Computed values

FeNi5Ga2 (I4/mmm, #139), (1 0 0) surface, 3.7 Å slab by DFT-r2SCAN (remark: doubtful) => density of states within about 0.2 eV of the Fermi level 0.638 states/eV per atom, spin polarisation near the Fermi level -21.31 %
TiWB2 (Pmc2_1, #26) by r2SCAN+SOC => density of states within about 0.2 eV of the Fermi level 0.173 states/eV per atom
Hf6PtSe2 (P-62m, #189), (10-10) surface, 12.8 Å slab by DFT-HSE06 => density of states within about 0.2 eV of the Fermi level 0.533 states/eV per atom
NbCuAl (I4mm, #107) by DFT-r2SCAN => density of states within about 0.2 eV of the Fermi level 0.409 states/eV per atom, mean Fermi velocity 5.027 10⁵ m/s
Co8Au (I4/mmm, #139) by DFT-r2SCAN => density of states within about 0.2 eV of the Fermi level 0.684 states/eV per atom, spin polarisation near the Fermi level -64.38 %, shear modulus (Hill average) 89.95 GPa, Young's modulus (Hill average) 235.0 GPa, elastic constant C11 339.8 GPa, elastic constant C12 87.46 GPa
Sr2In3 (Fdd2, #43), (1 0 0) surface, 11.3 Å slab by DFT-HSE06 => density of states within about 0.2 eV of the Fermi level 0.519 states/eV per atom
Hf2TaNbGe2 (Immm, #71), (0 0 1) surface, 14.7 Å slab by r2SCAN+SOC => density of states within about 0.2 eV of the Fermi level 0.496 states/eV per atom
PdNb2Te6 (C2/m, #12), two-dimensional (2D) nanosheet, 1L by rVV10 => density of states within about 0.2 eV of the Fermi level 0.302 states/eV per atom
Fe6PtPdNi2 (P4mm), (110) surface, 5.6 Å film by AM05 => density of states within about 0.2 eV of the Fermi level 0.914 states/eV per atom, largest spin moment on one atom 3.175 μB
InAu3Sn (Pmmn, #59), (1 0 0) surface, 5.5 Å slab by BLYP (remark: doubtful) => density of states within about 0.2 eV of the Fermi level 0.461 states/eV per atom
Sr2PdGa10 (I4/mmm, #139), (1 0 1) surface, 8.6 Å slab by DFT-r2SCAN => density of states within about 0.2 eV of the Fermi level 0.390 states/eV per atom
Sc5Bi4Se, (001) slab, slab thickness of about 15 Å, indexed in the ordered cell, Bi atoms nearest the surface replaced with In by DFT-PBEsol => density of states within about 0.2 eV of the Fermi level 0.646 states/eV per atom